Computed values

hydroxylated (001) face of monoclinic-phase HfO₂ bearing 7.6 bridging OH groups per square nanometer, B atom (bonded to 3 F, and to O of the surface) of intact adsorbed BF3, coverage 0.95 per nm²
functional: PBEsol ΔSCF on r2SCAN+rVV10 geometries
remark: its lab check passed, but had no case like this
B 1s BE (vs. E_vac of the adsorbate-free surface, one-point calibration to experiment): 199.18 eV

low-cristobalite SiO₂ (101) facet carrying trimethylsilyloxy groups at 2.4/nm² and OH at 2.4/nm², B atom (in BH3; bonded to 3 H, and to C and Si of the surface) of reacted BH3 (turned into CH6B (with CH3 from the slab, on Si)), coverage 0.61 per nm²
functional: PBEsol ΔSCF on r2SCAN+rVV10 geometries
remark: its lab check passed, but had no case like this; one of several forms of this termination; other products may be lower
B 1s BE (vs. E_vac of the adsorbate-free surface, one-point calibration to experiment): 194.25 eV